Compound, Symmetry, Case, Method, Remark, Result
TaSi2, P6222, "free-standing 1.61 nm thick (10-10) film, 23 atomic layers, both faces Si-terminated and cut 0.66 Å above the next Si layer, 300 K, current along [1-210]", RPBE on rescaled r2SCAN geometries, not checked against measurements, ballistic conductance per width 5.24 G₀/nm; ballistic conductance per cross-sectional area 0.250 ×10¹⁵ S/m²; ratio to the bulk's ballistic conductance per area 0.676; ratio to the bulk's conductivity (at the same constant relaxation time) 0.426
Ti, #194, "free-standing (10-11) nanofilm (thickness 2.9 nm), 26 atomic layers, both surfaces Ti-terminated and cleaved 0.37 Å above the next layer, T = 300 K, transport along [1-210]", RPBE on rescaled r2SCAN geometries, not checked against measurements; functionals differ widely on its moments, ballistic conductance per width (Fermi level shifted by -0.2 eV) 20.1 G₀/nm; ballistic conductance per width (Fermi level shifted by -0.1 eV) 21.2 G₀/nm; ballistic conductance per width (Fermi level shifted by +0.1 eV) 23.4 G₀/nm; ballistic conductance per width (Fermi level shifted by +0.2 eV) 27.5 G₀/nm
AlCu3, #59, "free-standing (001) nanofilm (thickness 1.34 nm), 12 atomic planes, both surfaces mixed Al-Cu, terminating cut 0.77 Å above the next Cu plane, b longer than a, at 300 K, conduction along [010]", PBEsol on rescaled r2SCAN geometries, not checked against measurements, ballistic conductance per width (Fermi level shifted by -0.2 eV) 13.5 G₀/nm; ballistic conductance per width (Fermi level shifted by -0.1 eV) 12.6 G₀/nm; ballistic conductance per width (Fermi level shifted by +0.1 eV) 14.1 G₀/nm; ballistic conductance per width (Fermi level shifted by +0.2 eV) 14.4 G₀/nm
PdSi, #62, "free-standing (001) nanofilm (thickness 1.23 nm), 16 atomic planes, Si termination top and bottom, bulk-truncated d12(Si–Pd) = 0.73 Å, 300 K, I ∥ [100]", RPBE on rescaled r2SCAN geometries, not checked against measurements, ballistic conductance per width 6.03 G₀/nm; ballistic conductance per cross-sectional area 0.376 ×10¹⁵ S/m²; ratio to the bulk's ballistic conductance per area 0.648; ratio to the bulk's conductivity (at the same constant relaxation time) 0.389
TaN, #225, "free-standing (100) nanofilm (thickness 0.88 nm), 4-monolayer film, J ∥ [001], 300 K", PBEsol + non-self-consistent spin-orbit coupling on rescaled r2SCAN geometries, not checked against measurements, ballistic conductance per width 14.2 G₀/nm; ballistic conductance per cross-sectional area 1.26 ×10¹⁵ S/m²; ratio to the bulk's ballistic conductance per area 0.891; ratio to the bulk's conductivity (at the same constant relaxation time) 0.838
AlPt, #198, "free-standing (100) nanofilm (thickness 1.22 nm), 10 atomic layers, Al/Pt termination on both surfaces, each cut 0.92 Å above the next Al/Pt layer, ordered N adlayer on the top surface at 4.2 atoms/nm², T = 300 K, transport along the higher-conductance in-plane <100> direction", PBEsol + non-self-consistent spin-orbit coupling on rescaled r2SCAN geometries, not checked against measurements, ballistic conductance per width (Fermi level shifted by -0.2 eV) 3.75 G₀/nm; ballistic conductance per width (Fermi level shifted by -0.1 eV) 3.42 G₀/nm; ballistic conductance per width (Fermi level shifted by +0.1 eV) 4.07 G₀/nm; ballistic conductance per width (Fermi level shifted by +0.2 eV) 4.91 G₀/nm
TiSi, #62, "free-standing (100) nanofilm (thickness 1.95 nm), 24 atomic planes, Ti termination top and bottom, bulk-truncated d12(Ti–Si) = 0.86 Å, 300 K, I ∥ [001]", RPBE on rescaled r2SCAN geometries, not checked against measurements; very sensitive to the Fermi level, ballistic conductance per width (Fermi level shifted by -0.2 eV) 8.11 G₀/nm; ballistic conductance per width (Fermi level shifted by -0.1 eV) 6.18 G₀/nm; ballistic conductance per width (Fermi level shifted by +0.1 eV) 7.58 G₀/nm; ballistic conductance per width (Fermi level shifted by +0.2 eV) 7.42 G₀/nm
Mo3Si, Pm-3n, "free-standing 1.16 nm thick (100) film, 9 atomic layers, both faces Mo/Si-terminated, 300 K, current along the more conductive in-plane <100> axis", RPBE on rescaled r2SCAN geometries, not checked against measurements, ballistic conductance per width 12.2 G₀/nm; ballistic conductance per cross-sectional area 0.810 ×10¹⁵ S/m²; ratio to the bulk's ballistic conductance per area 1.01; ratio to the bulk's conductivity (at the same constant relaxation time) 0.842
Cu2Al3, P-3m1, "free-standing 1.14 nm thick (10-10) film, 10 atomic layers, both faces Al-terminated, 300 K, current along [0001]", RPBE on rescaled r2SCAN geometries, not checked against measurements, ballistic conductance per width (Fermi level shifted by -0.2 eV) 6.56 G₀/nm; ballistic conductance per width (Fermi level shifted by -0.1 eV) 6.28 G₀/nm; ballistic conductance per width (Fermi level shifted by +0.1 eV) 5.39 G₀/nm; ballistic conductance per width (Fermi level shifted by +0.2 eV) 5.99 G₀/nm
CoSi2, #225, "free-standing (100) nanofilm (thickness 1.24 nm), 9 atomic planes, Si termination on each side, ordered O adsorption on the top surface at 7.1 atoms nm⁻², [001] transport at 300 K", r²SCAN, "not checked against measurements; magnetic here, unlike the bulk, perhaps spuriously", ballistic conductance per width (Fermi level shifted by -0.2 eV) 9.72 G₀/nm; ballistic conductance per width (Fermi level shifted by -0.1 eV) 9.54 G₀/nm; ballistic conductance per width (Fermi level shifted by +0.1 eV) 8.45 G₀/nm; ballistic conductance per width (Fermi level shifted by +0.2 eV) 8.13 G₀/nm
Co, #194, "free-standing (0001) nanofilm (thickness 1.19 nm), slab of 6 atomic layers, ordered F adlayer (9.6 atoms/nm²) on the top surface, 300 K, transport along [1-100]", GGA-PBEsol, not checked against measurements, ballistic conductance per width (Fermi level shifted by -0.2 eV) 14.1 G₀/nm; ballistic conductance per width (Fermi level shifted by -0.1 eV) 15.0 G₀/nm; ballistic conductance per width (Fermi level shifted by +0.1 eV) 16.2 G₀/nm; ballistic conductance per width (Fermi level shifted by +0.2 eV) 17.1 G₀/nm
Pt2Si, #139, "free-standing (112) nanofilm (thickness 1.43 nm), 7-monolayer film, J ∥ [1-10], 300 K", RPBE on rescaled r2SCAN geometries, not checked against measurements, ballistic conductance per width (Fermi level shifted by -0.2 eV) 7.38 G₀/nm; ballistic conductance per width (Fermi level shifted by -0.1 eV) 7.29 G₀/nm; ballistic conductance per width (Fermi level shifted by +0.1 eV) 7.57 G₀/nm; ballistic conductance per width (Fermi level shifted by +0.2 eV) 7.38 G₀/nm
IrSi, #62, "free-standing (100) nanofilm (thickness 1.94 nm), 21 atomic planes, Si termination top and bottom, bulk-truncated d12(Si–Ir) = 1.00 Å, 300 K, I ∥ [010]", RPBE on rescaled r2SCAN geometries, not checked against measurements, ballistic conductance per width 15.3 G₀/nm; ballistic conductance per cross-sectional area 0.606 ×10¹⁵ S/m²; ratio to the bulk's ballistic conductance per area 0.897; ratio to the bulk's conductivity (at the same constant relaxation time) 0.763
Al2Pt, #225, "free-standing (110) nanofilm (thickness 1.25 nm), 6-monolayer film, J ∥ [001], 300 K", PBEsol + non-self-consistent spin-orbit coupling on rescaled r2SCAN geometries, not checked against measurements, ballistic conductance per width (Fermi level shifted by -0.2 eV) 8.73 G₀/nm; ballistic conductance per width (Fermi level shifted by -0.1 eV) 9.29 G₀/nm; ballistic conductance per width (Fermi level shifted by +0.1 eV) 10.4 G₀/nm; ballistic conductance per width (Fermi level shifted by +0.2 eV) 9.57 G₀/nm
HfN, Fm-3m, "free-standing 0.9 nm thick (100) film, 4 atomic layers, 300 K, current along [011]", RPBE on rescaled r2SCAN geometries, not checked against measurements, ballistic conductance per width (Fermi level shifted by -0.2 eV) 10.4 G₀/nm; ballistic conductance per width (Fermi level shifted by -0.1 eV) 11.9 G₀/nm; ballistic conductance per width (Fermi level shifted by +0.1 eV) 13.4 G₀/nm; ballistic conductance per width (Fermi level shifted by +0.2 eV) 14.2 G₀/nm
Al3Pd2, #164, "free-standing (10-10) nanofilm (thickness 1.17 nm), thickness 10 atomic layers, two Al-terminated surfaces, T = 300 K, I ∥ [1-210]", PBEsol on rescaled r2SCAN geometries, not checked against measurements, ballistic conductance per width (Fermi level shifted by -0.2 eV) 7.08 G₀/nm; ballistic conductance per width (Fermi level shifted by -0.1 eV) 7.26 G₀/nm; ballistic conductance per width (Fermi level shifted by +0.1 eV) 6.95 G₀/nm; ballistic conductance per width (Fermi level shifted by +0.2 eV) 8.13 G₀/nm
OsSi, #221, "free-standing (100) nanofilm (thickness 0.44 nm), thickness 3 atomic layers, two Si-terminated surfaces, T = 300 K, I ∥ [010]", RPBE on rescaled r2SCAN geometries, not checked against measurements, ballistic conductance per width 4.72 G₀/nm; ballistic conductance per cross-sectional area 0.820 ×10¹⁵ S/m²; ratio to the bulk's ballistic conductance per area 1.80; ratio to the bulk's conductivity (at the same constant relaxation time) 0.932
NbAs, I41md, "free-standing 0.69 nm thick (100) film, 4 atomic layers, with 2.4 F atoms/nm² adsorbed in an ordered layer on the top face, 300 K, current along [001]", RPBE on rescaled r2SCAN geometries, not checked against measurements; a slightly lower magnetic state may exist, ballistic conductance per width 1.75 G₀/nm; ballistic conductance per cross-sectional area 0.193 ×10¹⁵ S/m²; ratio to the bulk's ballistic conductance per area 8.74; ratio to the bulk's conductivity (at the same constant relaxation time) 6.89
AlOs, #221, "free-standing (111) nanofilm (thickness 3.03 nm), thickness 35 atomic layers, two Al-terminated surfaces, T = 300 K, I ∥ [1-21]", RPBE on rescaled r2SCAN geometries, not checked against measurements, ballistic conductance per width 33.6 G₀/nm; ballistic conductance per cross-sectional area 0.849 ×10¹⁵ S/m²; ratio to the bulk's ballistic conductance per area 0.633; ratio to the bulk's conductivity (at the same constant relaxation time) 0.405
Cu, #225, "free-standing (100) nanofilm (thickness 1.07 nm), slab of 6 atomic layers, ordered Cl adlayer (7.8 atoms/nm²) on the top surface, 300 K, transport along [011]", PBEsol on rescaled r2SCAN geometries, not checked against measurements, ballistic conductance per width 9.25 G₀/nm; ballistic conductance per cross-sectional area 0.670 ×10¹⁵ S/m²; ratio to the bulk's ballistic conductance per area 0.567; ratio to the bulk's conductivity (at the same constant relaxation time) 0.465; ratio to the clean film's ballistic conductance (along the same crystal direction) 0.583
Os2Al3, I4/mmm, "free-standing 2.12 nm thick (001) film, 15 atomic layers, both faces Al-terminated and cut 1.26 Å above the next Os layer, 300 K, current along [010]", PBEsol + non-self-consistent spin-orbit coupling on rescaled r2SCAN geometries, not checked against measurements, ballistic conductance per width 14.7 G₀/nm; ballistic conductance per cross-sectional area 0.538 ×10¹⁵ S/m²; ratio to the bulk's ballistic conductance per area 0.951; ratio to the bulk's conductivity (at the same constant relaxation time) 1.13
Ta2Si, #140, "free-standing (100) nanofilm (thickness 0.41 nm), thickness 4 atomic layers, two Si-terminated surfaces, T = 300 K, I ∥ [001]", RPBE on rescaled r2SCAN geometries, not checked against measurements, ballistic conductance per width (Fermi level shifted by -0.2 eV) 4.84 G₀/nm; ballistic conductance per width (Fermi level shifted by -0.1 eV) 4.83 G₀/nm; ballistic conductance per width (Fermi level shifted by +0.1 eV) 3.76 G₀/nm; ballistic conductance per width (Fermi level shifted by +0.2 eV) 4.01 G₀/nm
TiSi2, #70, "free-standing (111) nanofilm (thickness 0.87 nm), a < b < c setting, 14 atomic layers, Si-terminated on both faces with the cut 0.28 Å above the next Si layer, ordered H adlayer of 4.4 atoms/nm² on the top face, 300 K, current along [1-10]", PBEsol on rescaled r2SCAN geometries, not checked against measurements, ballistic conductance per width (Fermi level shifted by -0.2 eV) 3.99 G₀/nm; ballistic conductance per width (Fermi level shifted by -0.1 eV) 3.96 G₀/nm; ballistic conductance per width (Fermi level shifted by +0.1 eV) 3.47 G₀/nm; ballistic conductance per width (Fermi level shifted by +0.2 eV) 2.92 G₀/nm
ZrN, #225, "free-standing (110) nanofilm (thickness 1.13 nm), 7-monolayer film, J ∥ [001], 300 K", r²SCAN, "not checked against measurements; magnetic here, unlike the bulk, perhaps spuriously", ballistic conductance per width (Fermi level shifted by -0.2 eV) 10.0 G₀/nm; ballistic conductance per width (Fermi level shifted by -0.1 eV) 11.0 G₀/nm; ballistic conductance per width (Fermi level shifted by +0.1 eV) 12.4 G₀/nm; ballistic conductance per width (Fermi level shifted by +0.2 eV) 13.1 G₀/nm